When tetragonal PtPdAuGa [P4mm] is calculated with PET-OMAD-S (machine-learned potential), the formation energy from the elements is -0.42 eV/atom.
We ran HSE06 on cubic LiIrNiGa [F4̄3m] and found that its formation energy from the elements is -0.45 eV/atom.